Computed values

We ran r²SCAN on an O atom (bonded to 1 In, 1 Ga and 1 Zn at 1.87 to 2.11 Å) in amorphous InGaZnO4 (cooled at 270 K/ps) (defect-free, quenched sample 5) (remark: such values missed their lab check; a learned potential made the glass) and found that its quadrupole coupling C_Q of ¹⁷O is 6.32 MHz and its field-gradient asymmetry η is 0.40.